Computed values

Formula & Case & Theory & Remark & Adiabatic electron affinity (anion is a weakly bound complex of fragments) [eV] & VDE (anion optimizes to a loose complex of fragments) [eV] \\
\hline
gaseous PGMEA & name: 1-methoxy-2-propyl acetate & CCSD(T)//ωB97X-D3(BJ) & not checked against measurements; the ion is at best metastable & -0.17 & 4.15 \\